DFT results

| crystal | space group | case | theory | remark | result |
|---|---|---|---|---|---|
| Ba2TcH7 | Cm | - | PBEsol | doubtful | effective mass of electrons 0.86 m₀ |
| HfZrZnIn | I4/mmm | external pressure of 15 GPa | rMS-RPBEl | - | calculated VBM–CBM gap 0.0 eV |